{"formula": "Ti8SiC3", "sg": "R-3m, #166", "case": "Ta(Ti) (3-fold site), 1 out of 16", "xc": "DFT-PBEsol", "substitution energy [eV]": 0.31}